{"compound": "unpassivated, adsorbate-free Si(001) surface, 2×1", "system": "reaction Si3H8(g) → Si3H7* + H* (dissociative adsorption) at facing atoms of two dimer rows (bare Si and bare Si), 2.36 nm² cell", "method": "r2SCAN+rVV10", "new Si-Si bond length in the product [angstrom]": 2.34, "d(H-Si) of the new bond, product [angstrom]": 1.50}